Relaxed structures from a DFT study of a Si dangling bond (backed by two C and one O) near the interface of SiO2 on 3C-SiC(001)

They can include metastable forms and reference structures, such as a clean host or a free molecule. Learned potentials proposed many of the starting structures, and made any amorphous part.

A periodic cell (C78H3O73Si115, charge -1), relaxed in r2SCAN:
269
Lattice="11.1075 0 0 0 11.1075 0 -0.1106 0.0159 25.7535" pbc="T T T"
O 3.438 0.266 -0.002
O 9.465 7.989 0.012
O 4.94 9.195 0.019
Si 0.571 4.376 0.501
Si 3.504 5.708 0.487
Si 7.891 4.885 0.554
Si 5.77 7.925 0.604
Si 8.604 9.243 0.603
Si 2.713 1.56 0.672
Si 10.987 0.102 0.819
Si 6.665 1 0.758
Si 9.384 2.436 0.821
Si 5.157 3.356 0.831
Si 10.232 6.85 0.836
Si 1.486 8.863 0.764
Si 4.19 10.29 0.903
C 2.071 5.06 1.559
C 4.605 6.836 1.607
C 6.472 4.294 1.734
C 7.198 8.56 1.671
C 1.265 0.936 1.763
C 8.043 1.678 1.848
C 3.823 2.521 1.825
C 10.643 3.424 1.768
C 8.92 5.932 1.763
C 0.401 7.755 1.811
C 9.705 10.258 1.778
C 5.503 0.042 1.878
C 2.87 9.444 1.869
Si 2.919 3.835 2.801
Si 5.529 5.581 2.768
Si 1.268 6.399 2.783
Si 8.032 7.245 2.803
Si 3.754 8.091 2.819
Si 8.878 0.403 2.904
Si 0.413 2.188 2.866
Si 7.25 3.01 2.901
Si 9.785 4.688 2.877
Si 10.598 8.995 2.894
Si 6.377 9.831 2.862
Si 2.066 10.739 2.926
Si 4.656 1.294 2.957
C 10.21 1.293 3.933
C 4.225 4.717 3.87
C 11.084 5.562 3.911
C 6.766 6.426 3.912
C 2.516 7.232 3.918
C 9.315 8.104 3.925
C 5.066 8.954 3.909
C 3.358 0.448 4.006
C 5.946 2.168 3.984
C 1.671 3.022 3.957
C 8.518 3.854 3.978
C 0.775 9.86 3.966
C 7.626 10.66 3.988
Si 9.363 2.567 5.049
Si 5.07 3.451 5.026
Si 0.813 4.291 5.037
Si 7.637 5.147 5.027
Si 3.376 5.975 5.01
Si 10.204 6.837 5.012
Si 5.92 7.692 5.022
Si 1.651 8.541 5.015
Si 4.218 10.242 5.039
Si 11.044 0.024 5.054
Si 6.785 0.858 5.059
Si 2.509 1.739 5.066
Si 8.484 9.383 5.052
C 1.223 0.875 6.135
C 8.076 1.709 6.123
C 3.796 2.59 6.129
C 10.641 3.43 6.13
C 6.353 4.297 6.108
C 2.095 5.138 6.115
C 8.925 5.992 6.113
C 4.641 6.84 6.106
C 0.373 7.694 6.1
C 7.202 8.535 6.128
C 2.929 9.395 6.113
C 9.772 10.252 6.12
C 5.497 11.105 6.13
Si 8.925 0.424 7.215
Si 4.644 1.292 7.218
Si 0.376 2.148 7.236
Si 7.213 3.001 7.196
Si 2.938 3.861 7.222
Si 9.776 4.71 7.218
Si 5.496 5.568 7.204
Si 1.231 6.418 7.204
Si 8.072 7.267 7.224
Si 3.783 8.118 7.207
Si 10.636 8.976 7.209
Si 6.359 9.824 7.224
Si 2.072 10.688 7.218
C 3.347 0.441 8.303
C 10.2 1.272 8.302
C 5.94 2.149 8.279
C 1.659 3.01 8.317
C 8.49 3.84 8.286
C 4.216 4.719 8.291
C 11.065 5.568 8.3
C 6.776 6.405 8.289
C 2.496 7.28 8.29
C 9.37 8.126 8.3
C 5.063 8.973 8.294
C 0.794 9.831 8.303
C 7.658 10.677 8.295
Si 6.807 0.861 9.366
Si 2.502 1.728 9.415
Si 9.342 2.55 9.385
Si 5.083 3.434 9.369
Si 0.801 4.291 9.409
Si 7.63 5.119 9.375
Si 3.345 6.001 9.377
Si 10.222 6.851 9.407
Si 5.929 7.69 9.379
Si 1.641 8.554 9.406
Si 8.528 9.407 9.407
Si 4.205 10.26 9.385
Si 11.04 11.099 9.418
C 5.514 0.018 10.402
C 8.921 5.97 10.42
C 7.242 8.528 10.428
C 1.194 0.862 10.491
C 8.086 1.689 10.48
C 3.815 2.61 10.465
C 10.617 3.401 10.463
C 6.352 4.258 10.476
C 2.075 5.181 10.491
C 4.618 6.842 10.45
C 0.39 7.722 10.534
C 2.908 9.405 10.491
C 9.792 10.25 10.556
Si 4.688 1.298 11.503
Si 9.744 4.686 11.508
Si 5.481 5.573 11.531
Si 8.1 7.245 11.534
Si 6.391 9.832 11.463
Si 0.347 2.139 11.602
Si 7.226 2.947 11.565
Si 2.95 3.915 11.556
Si 1.222 6.447 11.649
Si 3.781 8.116 11.567
Si 2.051 10.707 11.583
Si 8.92 0.429 11.662
Si 10.641 8.964 11.706
C 3.393 0.477 12.529
C 6.776 6.419 12.547
C 5.114 9 12.504
C 1.692 3.014 12.571
C 8.465 3.842 12.619
C 10.998 5.528 12.594
C 7.601 10.627 12.596
C 5.971 2.091 12.686
C 4.21 4.766 12.697
C 9.353 8.008 12.705
C 10.163 1.329 12.831
C 2.515 7.287 12.831
C 0.808 9.894 12.815
Si 4.252 10.283 13.51
Si 2.63 1.788 13.612
Si 0.776 4.252 13.602
Si 7.483 5.074 13.619
Si 6.059 7.801 13.573
Si 6.636 0.606 13.716
Si 5.071 3.417 13.666
Si 9.419 2.791 13.839
Si 9.945 6.561 13.755
Si 8.54 9.386 13.807
Si 3.654 6.164 13.901
Si 1.869 8.765 13.865
Si 0.096 0.186 13.966
O 1.489 1.015 14.447
O 3.833 2.608 14.43
O 6.273 4.27 14.437
O 4.921 7.055 14.432
O 3.185 9.538 14.434
O 5.324 11.042 14.423
O 10.738 3.507 14.459
H 1.696 4.873 14.513
O 8.635 5.835 14.462
O 7.175 8.555 14.476
O 7.517 0.604 15.076
O 10.847 6.592 15.095
O 8.55 2.793 15.239
O 1.198 8.582 15.326
O 3.232 5.738 15.42
O 10.651 0.048 15.512
Si 7.889 1.67 16.203
Si 0.44 7.494 16.205
Si 10.543 0.765 16.946
Si 2.656 5.579 16.907
H 6.02 9.624 16.923
O 6.559 2.054 17.039
O 0.191 2.196 16.985
O 2.112 4.06 16.959
O 1.431 6.614 17.129
O 8.974 1.081 17.23
O 10.477 8.187 17.159
Si 1.175 3.109 17.854
O 5.963 9.571 17.881
O 5.7 4.268 17.973
O 3.699 5.879 18.113
O 6.104 6.913 18.19
O -0.038 10.936 18.158
Si 6.073 2.759 18.407
O 8.261 8.341 18.416
O 2.146 2.054 18.607
Si 5.215 5.654 18.638
Si 9.778 7.881 18.571
Si 6.678 8.352 18.659
O 0.345 4.093 18.846
O 9.82 6.285 18.879
O 4.787 2.032 19.127
O 7.36 2.805 19.39
Si 10.602 10.462 19.628
Si 3.28 2.182 19.738
Si 10.548 5.103 19.713
O 10.536 8.827 19.674
O 9.095 10.981 19.888
O 5.423 5.503 20.239
O 3.12 3.666 20.34
O 6.436 8.581 20.252
O 9.453 4.153 20.44
O 0.435 0.054 20.747
Si 8.167 3.212 20.73
O 0.361 5.946 20.751
O 6.658 0.033 20.892
O 2.846 1.185 20.947
O 2.04 8.242 20.879
O 4.301 9.754 21.117
Si 8.246 0.282 21.186
Si 5.905 9.734 21.253
Si 1.523 6.795 21.449
O 8.558 1.841 21.505
O 2.876 5.915 21.466
O 7.181 4.044 21.68
Si 5.904 5.009 21.699
Si 1.583 0.554 21.771
Si 3.184 4.376 21.781
Si 3.014 9.135 21.862
O 4.671 4.208 22.377
O 8.701 10.403 22.416
O 2.159 10.347 22.503
O 6.288 6.262 22.606
O 2.105 3.836 22.829
O 6.322 9.465 22.807
O 0.993 1.554 22.927
O 1.123 7.031 23.014
O 3.474 8.175 23.085
O 8.204 7.801 23.327
Si 7.856 9.39 23.366
Si 1.452 2.809 23.868
Si 7.108 6.734 23.892
Si 2.386 7.368 23.975
O 2.971 6.078 24.705
O 0.382 3.579 24.813
O 7.708 5.577 24.826
O 6.061 7.36 24.927
O 8.068 9.864 24.898
O 2.471 2.397 25.041
O 2 8.235 25.229
H 7.044 0.245 25.408
O 10.055 1.266 25.739
O 5.763 2.22 25.717
O 8.508 3.558 25.704
O 4.34 4.505 25.719
O 10.883 5.768 25.693
O 0.525 10.066 25.751

A periodic cell (C78H3O73Si115, net moment 1 μB), relaxed in r2SCAN:
269
Lattice="11.1075 0 0 0 11.1075 0 -0.1106 0.0159 25.7535" pbc="T T T"
O 3.44 0.271 -0.001
O 9.468 7.993 0.011
O 4.941 9.2 0.019
O 0.638 10.058 -0.002
Si 0.572 4.378 0.495
Si 3.505 5.712 0.483
Si 7.891 4.889 0.556
Si 5.769 7.927 0.599
Si 8.607 9.248 0.596
Si 2.713 1.566 0.668
Si 10.988 0.108 0.819
Si 6.669 1.003 0.759
Si 9.385 2.441 0.821
Si 5.159 3.36 0.83
Si 10.233 6.853 0.834
Si 1.483 8.864 0.757
Si 4.191 10.295 0.901
C 2.072 5.065 1.559
C 4.606 6.84 1.609
C 6.473 4.298 1.738
C 7.199 8.566 1.668
C 1.266 0.942 1.765
C 3.824 2.526 1.825
C 10.645 3.429 1.769
C 8.921 5.937 1.766
C 0.4 7.76 1.814
C 9.706 10.263 1.779
C 5.503 0.047 1.881
C 8.044 1.684 1.853
C 2.87 9.446 1.865
Si 2.92 3.841 2.798
Si 5.53 5.587 2.767
Si 1.27 6.404 2.78
Si 8.033 7.251 2.8
Si 3.755 8.096 2.816
Si 8.88 0.408 2.904
Si 0.415 2.194 2.865
Si 7.251 3.016 2.901
Si 9.787 4.694 2.876
Si 10.598 9 2.893
Si 6.378 9.835 2.86
Si 2.067 10.744 2.922
Si 4.656 1.3 2.955
C 10.212 1.3 3.938
C 4.226 4.723 3.874
C 11.085 5.569 3.915
C 6.767 6.432 3.915
C 2.516 7.239 3.921
C 9.315 8.111 3.929
C 5.066 8.96 3.912
C 3.359 0.453 4.008
C 5.947 2.174 3.988
C 1.673 3.029 3.961
C 8.519 3.861 3.982
C 0.776 9.866 3.969
C 7.627 10.666 3.992
Si 9.365 2.574 5.049
Si 5.071 3.458 5.026
Si 0.815 4.299 5.037
Si 7.638 5.154 5.026
Si 3.377 5.983 5.01
Si 10.205 6.844 5.01
Si 5.921 7.699 5.021
Si 1.653 8.548 5.013
Si 4.22 10.249 5.037
Si 11.047 0.031 5.054
Si 6.786 0.865 5.059
Si 2.511 1.745 5.064
Si 8.485 9.389 5.051
C 5.498 0.005 6.134
C 1.225 0.883 6.142
C 8.078 1.718 6.13
C 3.798 2.597 6.135
C 10.642 3.439 6.136
C 6.354 4.305 6.115
C 2.095 5.146 6.121
C 8.925 6 6.119
C 4.642 6.847 6.112
C 0.374 7.702 6.105
C 7.202 8.543 6.134
C 2.931 9.403 6.118
C 9.772 10.26 6.125
Si 8.927 0.433 7.213
Si 4.647 1.299 7.217
Si 0.379 2.157 7.235
Si 7.215 3.011 7.197
Si 2.94 3.87 7.221
Si 9.778 4.72 7.218
Si 5.497 5.576 7.205
Si 1.232 6.428 7.204
Si 8.072 7.274 7.222
Si 3.783 8.127 7.208
Si 10.637 8.984 7.206
Si 6.36 9.832 7.223
Si 2.077 10.696 7.216
C 3.353 0.449 8.311
C 10.2 1.282 8.308
C 5.943 2.156 8.288
C 1.661 3.02 8.323
C 8.493 3.853 8.298
C 4.218 4.728 8.298
C 11.064 5.58 8.309
C 6.778 6.414 8.298
C 2.495 7.29 8.299
C 9.37 8.135 8.307
C 5.065 8.982 8.304
C 0.796 9.84 8.308
C 7.659 10.685 8.302
Si 6.811 0.871 9.369
Si 2.507 1.739 9.413
Si 9.346 2.561 9.387
Si 5.085 3.442 9.371
Si 0.803 4.302 9.411
Si 7.63 5.13 9.382
Si 3.345 6.009 9.378
Si 10.224 6.864 9.41
Si 5.926 7.696 9.381
Si 1.641 8.565 9.407
Si 8.529 9.416 9.404
Si 4.207 10.268 9.39
Si 11.045 11.111 9.413
C 5.52 0.028 10.42
C 8.924 5.987 10.441
C 7.244 8.538 10.44
C 1.198 0.873 10.492
C 8.089 1.696 10.492
C 3.818 2.619 10.472
C 10.619 3.413 10.471
C 6.353 4.265 10.485
C 2.075 5.192 10.498
C 4.616 6.851 10.459
C 0.387 7.737 10.546
C 2.906 9.416 10.5
C 9.795 10.261 10.558
Si 4.69 1.311 11.51
Si 9.746 4.694 11.515
Si 5.475 5.576 11.532
Si 8.091 7.253 11.536
Si 6.381 9.835 11.46
Si 0.357 2.154 11.594
Si 7.23 2.958 11.572
Si 2.951 3.924 11.556
Si 3.769 8.121 11.569
Si 2.056 10.725 11.582
Si 8.938 0.443 11.655
Si 1.22 6.456 11.651
Si 10.652 8.993 11.703
C 3.394 0.491 12.541
C 5.105 9.008 12.51
C 1.694 3.025 12.577
C 8.468 3.851 12.63
C 10.993 5.542 12.599
C 6.771 6.424 12.555
C 7.614 10.633 12.614
C 5.978 2.099 12.698
C 4.209 4.772 12.703
C 9.365 8.047 12.75
C 10.176 1.336 12.838
C 2.505 7.295 12.84
C 0.808 9.918 12.83
Si 4.245 10.294 13.521
Si 2.653 1.817 13.619
Si 0.777 4.263 13.605
Si 7.486 5.082 13.63
Si 6.003 7.777 13.561
Si 6.632 0.626 13.734
Si 5.079 3.433 13.676
Si 8.39 9.321 13.745
Si 9.96 6.556 13.783
Si 9.421 2.8 13.851
Si 3.625 6.154 13.912
Si 1.863 8.769 13.883
Si 0.172 0.251 13.96
O 3.848 2.624 14.444
O 6.277 4.285 14.446
O 4.89 7.05 14.444
O 3.178 9.548 14.445
O 5.327 11.045 14.431
O 1.523 1.053 14.488
O 10.74 3.517 14.464
H 1.706 4.889 14.502
O 8.633 5.856 14.471
O 7.125 8.535 14.477
O 7.545 0.582 15.071
O 10.873 6.568 15.108
O 8.546 2.782 15.242
O 1.18 8.581 15.334
O 3.217 5.729 15.43
O 10.61 11.103 15.439
Si 7.895 1.653 16.212
Si 0.446 7.481 16.23
Si 10.549 0.707 16.911
O 0.221 2.123 16.929
O 2.078 4.043 16.928
Si 2.647 5.553 16.921
O 6.567 2.03 17.041
H 5.939 9.604 16.965
O 10.448 8.16 17.15
O 8.99 1.04 17.207
O 1.442 6.613 17.151
Si 1.163 3.068 17.825
O 5.723 4.259 17.949
O 5.956 9.571 17.925
O 3.694 5.825 18.122
O -0.037 10.87 18.112
O 6.074 6.911 18.187
Si 6.082 2.752 18.409
O 8.247 8.31 18.419
O 2.153 2.037 18.584
Si 5.22 5.628 18.639
Si 9.765 7.853 18.577
Si 6.665 8.335 18.684
O 0.298 4.037 18.797
O 9.821 6.258 18.876
O 4.788 2.038 19.119
O 7.372 2.797 19.385
Si 10.608 10.438 19.607
Si 3.276 2.178 19.727
Si 10.556 5.069 19.7
O 10.537 8.802 19.665
O 9.103 10.963 19.861
O 5.445 5.463 20.232
O 3.097 3.662 20.325
O 6.439 8.553 20.276
O 9.466 4.136 20.451
O 0.444 0.054 20.705
Si 8.179 3.193 20.733
O 0.411 5.902 20.704
O 6.667 0.012 20.87
O 2.846 1.18 20.933
O 2.05 8.224 20.862
O 4.3 9.748 21.114
Si 8.255 0.258 21.166
Si 5.903 9.726 21.259
Si 1.546 6.771 21.429
O 8.571 1.814 21.49
O 2.909 5.907 21.468
O 7.194 4.019 21.689
Si 5.911 4.975 21.702
Si 1.578 0.55 21.752
Si 3.188 4.36 21.773
Si 3.009 9.128 21.851
O 4.675 4.162 22.358
O 8.71 10.376 22.393
O 2.142 10.337 22.479
O 6.276 6.234 22.61
O 2.103 3.835 22.823
O 6.32 9.475 22.814
O 0.991 1.551 22.91
O 1.125 7.005 22.99
O 3.461 8.178 23.084
O 8.191 7.792 23.323
Si 7.857 9.384 23.36
Si 1.447 2.806 23.858
Si 7.096 6.727 23.889
Si 2.375 7.359 23.964
O 2.973 6.079 24.703
O 0.38 3.579 24.809
O 7.705 5.582 24.832
O 6.05 7.358 24.922
O 8.077 9.868 24.888
O 2.465 2.396 25.035
O 1.967 8.22 25.217
H 7.052 0.24 25.417
O 10.055 1.271 25.741
O 5.767 2.222 25.719
O 8.508 3.563 25.708
O 4.343 4.51 25.719
O 10.883 5.771 25.693

A periodic cell (C78H3O73Si115, charge +1), relaxed in r2SCAN:
269
Lattice="11.1075 0 0 0 11.1075 0 -0.1106 0.0159 25.7535" pbc="T T T"
O 3.442 0.273 0.001
O 9.471 7.994 0.014
O 4.944 9.201 0.02
O 0.641 10.061 0.001
Si 0.572 4.375 0.493
Si 3.504 5.711 0.483
Si 7.893 4.89 0.561
Si 5.769 7.925 0.596
Si 8.609 9.249 0.595
Si 2.715 1.568 0.666
Si 10.99 0.109 0.821
Si 6.672 1.003 0.761
Si 9.387 2.442 0.824
Si 5.162 3.361 0.831
Si 10.235 6.853 0.834
Si 1.485 8.863 0.753
Si 4.194 10.296 0.9
C 2.073 5.064 1.564
C 4.606 6.841 1.613
C 6.474 4.299 1.744
C 7.2 8.566 1.669
C 1.268 0.944 1.768
C 3.825 2.528 1.827
C 10.646 3.43 1.774
C 8.924 5.938 1.771
C 0.402 7.761 1.817
C 9.708 10.264 1.783
C 5.505 0.048 1.884
C 8.046 1.685 1.859
C 2.871 9.446 1.865
Si 2.922 3.843 2.799
Si 5.53 5.589 2.767
Si 1.272 6.405 2.779
Si 8.035 7.253 2.8
Si 3.756 8.097 2.815
Si 8.882 0.41 2.905
Si 0.418 2.196 2.866
Si 7.253 3.018 2.903
Si 9.79 4.696 2.877
Si 10.6 9.002 2.893
Si 6.38 9.836 2.859
Si 2.069 10.745 2.92
Si 4.658 1.302 2.955
C 10.214 1.302 3.945
C 4.227 4.726 3.88
C 11.087 5.571 3.921
C 6.768 6.435 3.92
C 2.518 7.241 3.925
C 9.317 8.114 3.934
C 5.068 8.962 3.916
C 3.361 0.455 4.012
C 5.948 2.176 3.994
C 1.675 3.031 3.967
C 8.521 3.864 3.989
C 0.778 9.869 3.974
C 7.629 10.668 3.997
Si 5.073 3.461 5.027
Si 0.817 4.303 5.038
Si 7.639 5.158 5.027
Si 3.378 5.985 5.01
Si 10.207 6.847 5.01
Si 5.922 7.702 5.021
Si 1.655 8.551 5.013
Si 4.222 10.251 5.036
Si 11.05 0.034 5.054
Si 6.788 0.868 5.059
Si 2.514 1.748 5.065
Si 9.367 2.578 5.051
Si 8.487 9.392 5.051
C 5.501 0.008 6.141
C 1.228 0.887 6.149
C 8.079 1.723 6.139
C 3.8 2.6 6.142
C 10.644 3.444 6.145
C 6.356 4.308 6.123
C 2.097 5.15 6.129
C 8.927 6.004 6.126
C 4.644 6.851 6.12
C 0.375 7.705 6.112
C 7.204 8.546 6.141
C 2.933 9.406 6.124
C 9.774 10.264 6.133
Si 8.93 0.438 7.214
Si 4.651 1.304 7.217
Si 0.382 2.163 7.236
Si 7.217 3.017 7.2
Si 2.942 3.874 7.223
Si 9.78 4.726 7.22
Si 5.498 5.578 7.207
Si 1.233 6.432 7.205
Si 8.074 7.278 7.222
Si 3.784 8.13 7.208
Si 10.639 8.989 7.206
Si 6.362 9.836 7.222
Si 2.08 10.7 7.216
C 3.358 0.454 8.32
C 10.202 1.289 8.316
C 5.946 2.161 8.298
C 1.663 3.026 8.332
C 8.495 3.862 8.311
C 4.22 4.731 8.309
C 11.065 5.587 8.32
C 6.78 6.418 8.309
C 2.496 7.294 8.308
C 9.372 8.14 8.316
C 5.067 8.987 8.313
C 0.799 9.844 8.315
C 7.66 10.689 8.312
Si 11.054 0.012 9.409
Si 6.816 0.879 9.369
Si 2.511 1.745 9.415
Si 9.351 2.569 9.39
Si 5.086 3.446 9.376
Si 0.805 4.308 9.414
Si 7.628 5.135 9.389
Si 3.344 6.011 9.382
Si 10.23 6.874 9.412
Si 5.919 7.695 9.378
Si 1.645 8.571 9.407
Si 8.534 9.422 9.4
Si 4.206 10.272 9.39
C 5.523 0.039 10.433
C 1.203 0.879 10.499
C 8.092 1.704 10.502
C 3.821 2.623 10.486
C 10.62 3.422 10.482
C 6.355 4.268 10.499
C 2.074 5.197 10.511
C 8.932 5.999 10.462
C 4.615 6.854 10.471
C 7.244 8.544 10.45
C 2.909 9.422 10.509
C 0.388 7.744 10.559
C 9.8 10.267 10.564
Si 6.351 9.83 11.445
Si 4.688 1.321 11.525
Si 9.75 4.696 11.53
Si 5.466 5.572 11.538
Si 8.062 7.24 11.525
Si 8.963 0.465 11.64
Si 0.364 2.162 11.595
Si 7.232 2.965 11.583
Si 2.951 3.927 11.566
Si 3.759 8.12 11.573
Si 2.066 10.735 11.584
Si 1.222 6.46 11.66
Si 10.684 9.021 11.696
C 5.098 9.012 12.524
C 3.396 0.498 12.558
C 1.694 3.027 12.589
C 8.47 3.857 12.644
C 10.99 5.55 12.615
C 6.766 6.426 12.571
C 7.622 10.657 12.617
C 5.983 2.101 12.718
C 4.207 4.774 12.718
C 10.18 1.341 12.841
C 9.411 8.084 12.81
C 0.821 9.928 12.833
C 2.504 7.296 12.852
Si 8.238 9.238 13.541
Si 4.234 10.301 13.54
Si 2.651 1.824 13.636
Si 0.778 4.264 13.618
Si 7.486 5.079 13.648
Si 5.959 7.756 13.564
Si 5.077 3.438 13.696
Si 6.623 0.641 13.764
Si 9.978 6.533 13.829
Si 9.421 2.799 13.862
Si 3.607 6.144 13.933
Si 1.861 8.768 13.894
Si 0.184 0.259 13.958
O 5.332 11.035 14.448
O 1.52 1.055 14.505
O 3.849 2.625 14.459
O 10.735 3.523 14.475
O 6.276 4.293 14.461
H 1.713 4.894 14.503
O 8.623 5.874 14.486
O 4.873 7.048 14.475
O 7.124 8.54 14.464
O 3.174 9.546 14.463
O 7.577 0.543 15.068
O 10.891 6.529 15.142
O 8.534 2.76 15.24
O 1.149 8.574 15.328
O 3.206 5.72 15.446
O 10.568 11.057 15.402
Si 7.897 1.628 16.224
Si 0.448 7.474 16.257
Si 10.547 0.663 16.903
O 0.227 2.074 16.903
O 2.029 4.038 16.908
Si 2.634 5.533 16.942
O 6.563 2.006 17.031
H 5.771 9.541 17.032
O 10.422 8.145 17.142
O 8.993 1.006 17.204
O 1.459 6.629 17.175
Si 1.145 3.039 17.815
O 5.737 4.245 17.937
O 5.944 9.566 17.974
O 3.686 5.774 18.136
O -0.037 10.823 18.093
O 6.039 6.906 18.19
Si 6.083 2.736 18.408
O 8.229 8.278 18.42
O 2.156 2.027 18.564
Si 5.219 5.601 18.647
Si 9.749 7.828 18.582
Si 6.651 8.313 18.714
O 0.264 3.994 18.784
O 9.82 6.231 18.86
O 4.783 2.027 19.108
O 7.378 2.776 19.375
Si 10.608 10.41 19.603
Si 3.271 2.165 19.721
Si 10.547 5.045 19.697
O 10.533 8.774 19.66
O 9.103 10.937 19.846
O 5.455 5.43 20.234
O 3.09 3.647 20.319
O 6.452 8.524 20.307
O 9.452 4.129 20.457
O 0.445 0.038 20.69
Si 8.176 3.169 20.733
O 0.418 5.879 20.683
O 2.839 1.163 20.919
O 2.046 8.209 20.853
O 6.669 11.098 20.86
O 4.301 9.728 21.11
Si 8.257 0.234 21.155
Si 5.902 9.711 21.269
Si 1.545 6.754 21.42
O 8.582 1.788 21.475
O 2.911 5.894 21.457
Si 1.575 0.536 21.746
O 7.181 3.974 21.694
Si 5.909 4.945 21.711
Si 3.18 4.346 21.77
Si 3.006 9.112 21.845
O 4.664 4.143 22.361
O 8.713 10.355 22.382
O 2.138 10.322 22.47
O 6.282 6.205 22.613
O 2.089 3.828 22.816
O 6.316 9.479 22.827
O 0.992 1.538 22.906
O 1.12 6.986 22.98
O 3.454 8.163 23.08
O 8.183 7.786 23.326
Si 7.857 9.378 23.361
Si 1.441 2.797 23.854
Si 7.091 6.718 23.89
Si 2.364 7.348 23.959
O 2.962 6.071 24.706
O 0.378 3.572 24.811
O 7.709 5.585 24.842
O 6.039 7.347 24.921
O 8.083 9.87 24.888
O 2.464 2.395 25.032
O 1.955 8.214 25.21
H 7.06 0.236 25.424
O 10.055 1.272 25.745
O 5.771 2.223 25.723
O 8.509 3.564 25.714
O 4.347 4.513 25.723
O 10.885 5.77 25.696
